Calculated properties

PBEsol on HSE06 geometries run on rutile titanium dioxide, Co dopant on a Ti site (Co_Ti), charge +2, spin 3/2, about Cs symmetry, nucleus: Co with 6 O at 1.81 to 1.91 Å, part of the defect, 1.83 Å from the atom with the most spin (remark: not checked against measurements; a lower, rearranged state exists) finished: ⁵⁹Co nuclear quadrupole coupling constant = 117 MHz
r2SCAN on HSE06 geometries run on tetragonal SrTiO3 (I4/mcm), Co on Ti's site, charge +1, spin 1, about C1 symmetry, nucleus: Co with 6 O at 1.75 to 1.99 Å, part of the defect and with the most spin (remark: not checked against measurements; a lower, rearranged state exists; some of the distortion may be the host's own) finished: ⁵⁹Co nuclear quadrupole coupling constant = 57.7 MHz
r2SCAN on HSE06 geometries run on 3C-SiC (F-43m), Co on Si's site, 3C polytype, charge 0, spin 1/2, about Cs symmetry, nucleus: Co with 4 C at 1.93 to 1.94 Å, part of the defect and with the most spin (remark: not checked against measurements) finished: ⁵⁹Co nuclear quadrupole coupling constant = -99.9 MHz
hybrid DFT (HSE06) run on zinc-blende Si0.5Ge0.5 (F-43m), Co dopant on a Si site (Co_Si), an ordered alloy, charge 0, spin 1/2, about C3v symmetry, nucleus: Co with 4 Ge at 2.35 to 2.40 Å, part of the defect and with the most spin (remark: not checked against measurements; may be spin-contaminated) finished: ⁵⁹Co nuclear quadrupole coupling constant = -46.2 MHz, asymmetry parameter of the electric-field-gradient (EFG) tensor = 0.00